formula; space group; system; method; result; measured
indium gallium oxide (InGaO3); R32; +2% biaxial (0001) strain at constant perpendicular cell length; PBEsol; "mean distance to the nearest neighbour 2.061 Å; shortest distance from In to its first shell of neighbours 2.122 Å; longest distance from In to its first shell of neighbours 2.306 Å"; -
MnBi2Te4; R-3m; -3% biaxial strain in the (0001) plane; rev-vdW-DF2; net moment 0.7 μB per atom; -
platinum sulfide (PtS2); -; 2D form, in the PtSe2 lattice; PBE; theoretical smallest direct gap 1.544 eV; -
alpha′-CoFe; -; -; PBEsol; "elastic constant C12 177.1 GPa; elastic constant C44 143.3 GPa; largest spin moment on one atom 2.715 μB; Poisson's ratio (Hill average) 0.301; longitudinal speed of sound in a polycrystal 6.311 km/s; transverse speed of sound in a polycrystal 3.368 km/s"; ordered moment = 2.9 μB (for Fe, ordered alloy, neutron diffraction and magnetometer)